Calculated properties

When pyrite-type GeN2 (Pa-3, cubic) (-2% uniaxial deformation along [111]) is calculated with evGW@r²SCAN, the computed Eg is 4.5 eV.
We ran DFT-PBEsol on In3Ga4P3Sb4 (R3m, rhombohedral) (+1.5% uniaxial deformation along [0001]) and found that its strain energy is 1.822 meV/atom and its stress along the uniaxial loading direction (positive for tension) is 1.435 GPa.
When Ti5Co3 (P4/mmm, tetragonal) (under an applied pressure of 12 GPa) is calculated with DFT (LDA) (remark: doubtful: the result may owe much to the strain of another method's geometry), the magnetic moment is 0.0 Bohr magnetons per atom.
When K2BiSbO4 (C2, monoclinic) is calculated with DFT (LDA), the volume per atom is 17 Å³/atom.